Simulation summary

formula & symmetry & case & method & remark & result \\
\hline
ordered Hf$_{0.5}$Zr$_{0.5}$O$_{2}$ & #7 & $\mathrm{W_{Hf}}$–$\mathrm{Y_{Hf}}$ complex, ordered phase of the alloy, minimum-energy defect configuration at each q & HSE & not checked against measurements & P$_{min}$ (q = +1, E$_{F}$ at VBM), lowest principal value of the elastic dipole tensor P$_{ij}$ (P > 0 for expansion) -1.1 eV; intermediate principal value of the elastic dipole tensor (positive = expansive) for charge state +1, Fermi level at the VBM 3.7 eV; maximum eigenvalue of the elastic dipole tensor P$_{ij}$ for q = +1 and E$_{F}$ = E$_{VBM}$ (positive = expansive) 6.9 eV \\
amorphous In-Ga oxide (In:Ga = 2:1) & - & metal atom (of those within 4 Å) whose 1s level changes most at interstitial H (charge +1) & HSE06 on r2SCAN geometries & such values missed their lab check; a learned potential made the glass; some sites include a lasting rearrangement of the glass & site-averaged magnitude of the ⁷¹Ga NMR quadrupolar coupling C_Q (14 such Ga sites) 21.8 MHz; smallest magnitude of the ⁷¹Ga quadrupole coupling constant C_Q over 14 sites where the metal is Ga 15.2 MHz; upper end of the range of unsigned ⁷¹Ga quadrupole couplings C_Q at 14 such gallium sites 27.8 MHz; 1σ dispersion of the absolute quadrupole coupling constant C_Q of gallium-71 over 14 sites occupied by gallium 4.0 MHz; average absolute ⁷¹Ga C_Q of the 7 Ga sites with 4 O bonds 19.7 MHz; average absolute ⁷¹Ga C_Q of the 4 Ga sites with 5 O bonds 23.3 MHz \\
amorphous Ta2O5 with 4.7 OH per nm² & - & O atom (bonded to C, and to Ta of the surface) of intact adsorbed acetic acid, coverage 0.79 per nm² & PBEsol ΔSCF on r2SCAN+rVV10 geometries & its lab check passed, but had no case like this; one small patch, and a learned potential made the glass; the surface is metastable, as it has a lower form; at best metastable, as a reacted form is lower & BE(O 1s) relative to E$_{vac}$ of the surface prior to adsorption (single-line experimental calibration) 537.39 eV; O 1s core-level shift with respect to the substrate line 2.05 eV \\
a-In–Ga–Zn–O with cation ratio In:Ga:Zn = 1:4:1 & - & O atom (bonded to 3 Ga; 3.74 Å from the defect) at interstitial H (charge -1; as a hydroxyl; nearest metals Ga at 2.5 Å, In at 2.7 Å, In at 2.8 Å, In at 3.2 Å and Ga at 3.2 Å) & LAK on r2SCAN geometries & such values missed their lab check; a learned potential made the glass; metals trap two of the electrons, and in HSE06 such forms are almost never as stable as charge +1 & ¹⁷O quadrupolar coupling constant C_Q 4.73 MHz \\
oxalic acid etching of the Zn-O bond of the Zn(OH)(H$_{2}$O)$_{2}$-OZn(OH)(H$_{2}$O)$_{2}$ cluster (model of an In, Ga, Zn or Sn oxide, e.g. IGZO or ITO) in water & - & extra explicit waters: 3, etchant: 1 M, path: new group binds to the metal first & ωB97M-V/C-PCM//B3LYP-D4 & this method missed its lab check; no saddle was found, so a constrained structure stands in for it; includes the metal's uptake of water; the metal may hold too few waters; forms with a further bridge, which can be much lower, were left out & Gibbs free energy of TS2 (Zn–O bond formation) relative to the separated reactants at 25 °C -79.9 kJ/mol \\
splitting of surface-bound HfNI$_{3}$ into surface-bound HfI$_{3}$ and one nitrogen adatom on the hafnium/nitrogen-terminated (100) face of HfN & - & - & r2SCAN+rVV10//rev-vdW-DF2 & the same calculation in rev-vdW-DF2 missed its lab check; further bonds break past the saddle & E$_{a}$ from the adsorbed reactant 3.28 eV \\
beta-silicon nitride & #176 & point defect $\mathrm{Ir_{i}}$, charge 0, spin 1/2, about C1 symmetry, nucleus: N with 3 Si at 1.73 to 1.74 Å, 3.18 Å from the atom with the most spin & HSE & - & nitrogen-14 hyperfine interaction tensor eigenvalue closest to zero 1.27 MHz; intermediate-magnitude principal value of the ¹⁴N hyperfine tensor 1.31 MHz; A(¹⁴N) principal value (largest in magnitude) 3.11 MHz; part of the ¹⁴N hyperfine constant a$_{iso}$ due to core-electron spin polarization -0.43 MHz \\
reaction Ru(PF$_{3}$)$_{2}$* → Ru(PF$_{3}$)* + PF$_{3}$* on Ru/Si-terminated CsCl-type RuSi(110) precovered with 14.4 Si per nm² & - & supercell area of 0.97 nm² & rev-vdW-DF2 & this method missed its lab check on clean surfaces' barriers; an adsorbed state may be short-lived; the barrier may be too high, as the path starts above the reactants' lowest state; the surface itself rearranges & E$_{a}$,rev (from separately adsorbed products) 1.24 eV \\
CNH$_{2}$* → NH$_{2}$* + C* step on the mixed Mo/Si-terminated (110) surface of tetragonal MoSi$_{2}$ & - & - & harmonic transition-state theory on RPBE//rev-vdW-DF2 & - & log10 of the forward rate constant in s⁻¹ at 200 °C 1.2; log10 of the forward rate constant in s⁻¹ at 300 °C 3.5; log10 of the forward rate constant in s⁻¹ at 400 °C 5.0; 300 °C reverse rate constant per site at unit coverages, log10(k/s⁻¹) 0.8 \\
single C atom on a freestanding 1H-MoS$_{2}$ monolayer with one S vacancy in the top surface & - & - & HSE06-D3(BJ) on r2SCAN+rVV10 geometries & barely checked against measurements; a lower site may be missing & atomic binding energy at the strongest binding site (free-atom reference, exothermic positive) 7.00 eV \\
shorted FeCAP made of (001)-oriented Pca21 HfO$_{2}$ and Mo(110) electrodes & - & 8 cation planes thick, bcc Mo strained to fit the film, abrupt single-domain model, polarization counted from cubic fluorite, with 1 O added for each outermost cation at its top interface, at the top electrode & PBEsol on r2SCAN+rVV10 geometries & the same calculation in r2SCAN+rVV10 missed its lab check; includes any change in the interface's bonding & Δφ$_{Bn}$ on switching P from pointing toward the electrode to pointing away from it 0.34 eV \\
Ir(100) + 27.2 F/nm² (adsorbed on the bare surface) & - & reaction HF(g) → F(surface) + 1/2 H2(g), 1.18 nm² supercell & rev-vdW-DF2//r2SCAN+rVV10 & r2SCAN+rVV10 missed its lab check; a rebuilt layer, which a real surface needn't reach & mean differential reaction energy over the range from zero to this coverage 0.66 eV \\
the gas-phase ligand exchange GeH4 + BCl3 → GeH3Cl + BHCl2 & - & - & CCSD(T)//ωB97X-D3(BJ) & not checked against measurements & H(products) − H(reactants) at 298 K 7.9 kJ/mol \\
MgO & Fm-3m & Ti on Mg's site next to interstitial H, charge 0, spin 1/2, about Cs symmetry, nucleus: Ti with 1 H at 1.62 Å and 6 O at 2.15 to 2.18 Å, part of the defect and with the most spin & r2SCAN on HSE06 geometries & - & atomic spin population (Voronoi partitioning) 0.887 electrons \\
a-MgAl$_{2}$O$_{4}$ & - & reaction Al-O + HF → Al-F + H-O of one molecule with one Al-O bond, local environment of one typical 1.73 Å bond: 4 O around the attacked Al, 2 Al and 2 Mg around the departing O, with angles of 118°, 127° and 130° to the bond at the latter & PBE0-D3(BJ) on r2SCAN+rVV10 geometries & a learned potential made the glass & theoretical Γ-point band gap of the cell before the molecule is introduced 5.84 eV \\
amorphous Ga-Zn-O with Ga:Zn = 2:1 & - & O atom (bonded to 3 Ga at 1.81 to 1.97 Å), defect-free quenched configuration #8 & HSE06 on r2SCAN geometries & such values missed their lab check; a learned potential made the glass & ¹⁷O quadrupolar coupling constant C_Q 4.94 MHz \\
hydroxylated monoclinic ZrO2(-111), with 4.5 bridging OH per nm² & - & C atom (in C12H10Co2O6; bonded to O and Co; one of 5 alike) of reacted dicobalt hexacarbonyl tert-butylacetylene (rearranged), coverage 0.75 per nm² & PBEsol ΔSCF on r2SCAN+rVV10 geometries & its lab check passed, but had no case like this; other products may be lower; less sure, as electrons probably drifted into a level that the hole pulls down & BE(C 1s) relative to E$_{vac}$ of the surface prior to adsorption (single-line experimental calibration) 292.33 eV \\
Mg-decorated Σ5 (310)[001] symmetric tilt GB in face-centred cubic Al & - & substitutional (Al replaced), solute loading 0.99 atoms per nm² & r2SCAN + Landauer transport & this method missed its lab check on pure metals' clean boundaries; may not be converged & added area-specific resistance vs. the undoped boundary 0.029 fΩ m²; area-normalized resistance 0.374 fΩ m²; R̄ 35.0 %; area-normalized Landauer conductance 0.9343 ×10¹⁵ S/m² \\
a-In–Ga–Zn–O with cation ratio In:Ga:Zn = 1:1:2 & - & H atom (neighbours Zn at 1.85 Å (which has 3 O), In at 1.95 Å (5 O), Zn at 1.99 Å (3 O); nearest O at 2.56 and 2.62 Å) at an O vacancy holding one H (charge -1; as H on metal; the missing O was bonded to 2 In and 2 Zn; nearest metals Zn at 1.7 Å, Zn at 2.0 Å, In at 2.1 Å, In at 2.1 Å and In at 3.1 Å) & LAK on r2SCAN geometries & such values missed their lab check, which had only other elements; a learned potential made the glass; it may ionize in a larger cell; metals trap two of the electrons, and in HSE06 such forms are almost never as stable as charge +1 & ²H NMR quadrupolar coupling parameter C_Q -0.032 MHz; asymmetry parameter of the nuclear quadrupole interaction 0.37 \\
α-Al$_{2}$O$_{3}$(0001) after hydroxylation, with 5.1 OH/nm² in terminal and 5.1 OH/nm² in bridging positions & - & C atom (in C4H13N2Si; bonded to 3 H and N; one of 4 alike) of the adsorbed product of the step O-H* + SiH(NMe2)3 → O-SiH(NMe2)2* + HNMe2, adsorption density 0.73 nm⁻² & HSE06 ΔSCF on r2SCAN+rVV10 geometries & not checked against measurements; the product may have lower forms & chemical shift ΔE$_{b}$ of the C 1s core level relative to C with 3 H and one N as bonded neighbours in an isolated HSi(NMe2)3 molecule -0.40 eV \\
SiH$_{2}$I$_{2}$ on Si-terminated C54 TiSi$_{2}$(111) with 8.8 preadsorbed Si atoms per nm² & - & supercell area of 1.36 nm² & RPBE//rev-vdW-DF2 & the same calculation in rev-vdW-DF2 missed its lab check on clean surfaces & adsorption energy E$_{ads}$ (negative = bound) 0.29 eV \\
GaP (gallium(III) phosphide) & - & point defect $\mathrm{Cd_{Ga}}$, q = -1 & r²SCAN & such values missed their lab check, which had only other elements; one k-point can split like atoms by about 0.3 eV & initial-state contribution to the P 2p XPS binding-energy shift from the pristine crystal, averaged over 4 atoms 2.5 Å from the defect centre -0.73 eV; initial-state contribution to the Ga 2p XPS binding-energy shift from the pristine crystal, averaged over 12 atoms 3.9 Å from the defect centre -0.37 eV \\
H_i in amorphous SnO$_{2}$ & - & mean over samples, Fermi level at the conduction band minimum, against ½H$_{2}$ & r²SCAN & a learned potential made the glass; not checked against measurements & E$_{f}$ at the most stable site (q = +1) -1.98 eV; defect formation energy at the lowest-energy site (q = -1, only the hydride counted for q = -1) 0.83 eV \\
gaseous AsCl2(OEt) & - & name: dichloro(ethoxy)arsine & G0W0@ωB97X-D3(BJ)//ωB97X-D3(BJ) & - & binding energy of the occupied level numbered 1 from the HOMO, degenerate sets counted once 10.7 eV; binding energy of the occupied level numbered 2 from the HOMO, degenerate sets counted once 11.3 eV; binding energy of the occupied level numbered 3 from the HOMO, degenerate sets counted once 11.5 eV; binding energy of the occupied level numbered 4 from the HOMO, degenerate sets counted once 11.8 eV; binding energy of the occupied level numbered 5 from the HOMO, degenerate sets counted once 11.8 eV; binding energy of the occupied level numbered 6 from the HOMO, degenerate sets counted once 12.6 eV \\
interfacial Ge dangling bond (O₂Ge back-bonds) at the Ge(001)/GeO$_{2}$ interface, structural model 2 & - & 1.1 Å into the amorphous GeO2 from interface 1, total charge 0, reaction: Ge-H + H′2 → Ge-H′ + HH′ & r²SCAN & one path at one site in one model; not checked against measurements & E$_{a}$,fwd 2.72 eV; reverse barrier 2.25 eV; energy change of the reaction (products minus reactants) 0.47 eV \\
hydrolytic Si–H scission in SiF$_{3}$-H by H$_{3}$O⁺ under acidic aqueous conditions & - & plus 3 explicit H2O, etchant conc. 1 M, proceeding associatively & DLPNO-CCSD(T)/CBS//B3LYP-D4 plus ωB97M-V/SMD solvation & this method missed its lab check; probably too high, as the hydronium must stay beside the bond & Gibbs free energy of association of the separated reactants into the reactant complex at 25 °C 37.2 kJ/mol; Gibbs energy of the first transition state relative to the separated reactants (2 Si-O bonds form and H transfer, 25 °C) 100.6 kJ/mol; free energy ΔG of the reaction intermediate referenced to infinitely separated reactants (adduct, 25 °C) 72.4 kJ/mol; Gibbs energy change from the separated reactants to transition state 2 (Si–H bond scission accompanied by hydrogen transfer) at 25 °C 117.0 kJ/mol; Gibbs free energy of the product complex relative to the separated reactants at 25 °C -39.7 kJ/mol \\
adsorbate-free GaN(10$\bar{1}$0) & - & ordered monolayer of the amine C6H7N (R-NH2 → RNH2*, R = phenyl), 4.06 molecules/nm², 2 per cell & rev-vdW-DF2 & this kind of calculation missed its lab check; protons moved, so the layer isn't quite the equation's product & z$_{max}$(molecules) − z$_{max}$(uncoated surface), excluding H atoms 4.8 angstrom \\
a-In–Ga–Zn–O with cation ratio In:Ga:Zn = 10:1:1 & - & non-defective & r²SCAN & such values missed their lab check; a learned potential made the glass & highest average absolute ⁶⁷Zn quadrupole coupling constant C_Q of 7 quenched models 27.4 MHz; 1σ of the mean absolute ⁶⁷Zn C_Q over 7 quenched samples 4.1 MHz; mean size of the quadrupole coupling C_Q of ⁷¹Ga, mean over 7 quenched samples 14.7 MHz; mean size of the quadrupole coupling C_Q of ⁷¹Ga, lowest of 7 quenched samples 11.9 MHz; average magnitude of the ⁷¹Ga quadrupole coupling constant C_Q, maximum of 7 quenched samples 17.0 MHz; sample-to-sample 1σ of the mean ⁷¹Ga quadrupolar coupling strength C_Q, 7 quenched samples 2.0 MHz \\
fluorinated wurtzite ZnO(10-10), with 11.9 F per nm² & - & ligand transfer F* + SiI4 → I* + SiFI3, which hands I to a top Zn atom (originally bonded to 4 F and 1 O), 1.34 nm² cell & transition-state theory on rev-vdW-DF2//r2SCAN+rVV10 & r2SCAN+rVV10 missed its lab check on barriers; the surface is metastable, as it has a lower form & common logarithm of the reaction frequency per free site in s⁻¹ at 150 °C, gas supplied at 1 Torr 1.3; common logarithm of the reaction frequency per free site in s⁻¹ at 250 °C, gas supplied at 1 Torr 1.0; common logarithm of the reaction frequency per free site in s⁻¹ at 350 °C, gas supplied at 1 Torr 0.8; common logarithm of the elementary-step rate constant in s⁻¹ at 150 °C, referenced to the adsorbed state 8.7; common logarithm of the elementary-step rate constant in s⁻¹ at 250 °C, referenced to the adsorbed state 9.4; common logarithm of the elementary-step rate constant in s⁻¹ at 350 °C, referenced to the adsorbed state 9.9 \\
Al$_{3}$Zr (zirconium trialuminide) & #139 & freestanding 1.22-nm-thick (101)-oriented thin film, D0₂₃, 25 atomic layers, symmetric Al termination, cleaved 0.49 Å above the next Al plane & PBEsol on rescaled r2SCAN geometries & not checked against measurements & formation energy per atom relative to the bulk compound at 0 K (chemical potential of excess atoms taken from aluminum metal) 0.344 eV/atom; excess energy normalised by nominal surface area (T = 0 K, extra atoms referred to aluminum metal) 1.96 J m-2 \\
amorphous In2O3 & - & reaction In-O + HCl → In-Cl + H-O of one molecule with one In-O bond, at one 2.02 Å bond picked for a low product, with the attacked In bonded to 5 O, and the leaving O to 3 In at angles of 91° and 119° to the bond & PBE0-D3(BJ) on r2SCAN+rVV10 geometries & a learned potential made the glass & theoretical Γ-point band gap of the cell before the molecule is introduced 2.84 eV \\
amorphous SiO2 on amorphous InGaZnO4 & - & In atom (bonded to 4 O at 1.99 to 2.42 Å and 1 N at 2.17 Å; bonded to the added N; 0.5 Å into the amorphous SiO2 from the interface) at an O vacancy with added N (charge -1; at the interface) in a stack & r2SCAN ΔSCF on HSE06 geometries & atoms' shifts narrowly missed their lab check; one small model of the interface; includes a wider rearrangement of the stack; includes this model's interface dipole & core-level shift (CLS) of In 3d from its mean binding energy inside the pristine (defect-free) amorphous InGaZnO$_{4}$ 0.27 eV \\